Within r2SCAN molecular dynamics, the recoil ejection of Cu from the surface of pristine Cu(111) after an uptake of 27.3 H atoms nm⁻² (kick along the outward normal to the Cu atom, which has 9 Cu-Cu and 4 Cu-H bonds to the surface and lies 0.98 Å below the highest atom, 0.66 nm² cell at 0 K) (remark: not checked against measurements; may be off, as the trajectory didn't conserve energy well) is found to have an estimated outward kinetic energy of the ejected CuH after a recoil of 6.027 eV of 0.28 eV.